Computed values

[PBEsol] SrPbHfTiO6 (I-4) (remark: doubtful: the cell and its end members may not have kept one structure): energy of mixing ΔE_mix (reference states: Sr2HfTiO6 and Pb2HfTiO6, both in space group I4/m) = -0.976 meV per atom